Calculated properties

formula & symmetry & system & functional & static relative permittivity & experiment \\
\hline
NaAgCaSnS4 & No. 82 & - & PBEsol & 7.8 & - \\
CaMgZnWO6 & R3 & - & PBEsol & 23.2 & - \\
Na3La2AcTe6 & No. 12 & - & PBEsol & 15.3 & - \\
β-beryllium monoxide & - & - & LDA+U & 6.7 & BeO (P63mc): static permittivity 6.9 (ceramic, at 1 MHz) \\
CaSc2ZrO6 & No. 148 & - & r²SCAN & 15.5 & - \\
Li6SbAs & No. 187 & 1 + 1 superlattice & PBEsol & 12.7 & - \\
CsAlS2 & No. 15 & +2.4% uniaxial strain along [010] & r²SCAN & 7.2 & - \\
chalcopyrite LiInTe2 & I-42d & +2.4% biaxial strain in the (110) plane, other dimensions held & r²SCAN & 9.3 & unstrained LiInTe2 (tetragonal, I-42d): static permittivity 7.9 \\